r2SCAN meta-GGA gives orthorhombic VFe₅Pt₆ (space group Cmmm) a net magnetic moment μ of 1.30 μ_B/atom.
r2SCAN+rVV10 shifted to the HSE06 gap gives VS2 (space group Fmm2) a refractive index in the long-wavelength limit of 3.74, a clamped-ion dielectric permittivity ε(∞) of 14.0, an optical constant n at 589 nm of 3.68, a long-wavelength refractive-index anisotropy of 0.793, a refractive-index anisotropy at 589 nm of 0.542 and an optical absorption edge at 1 μm⁻¹ (direct transitions only) of 0.93 eV.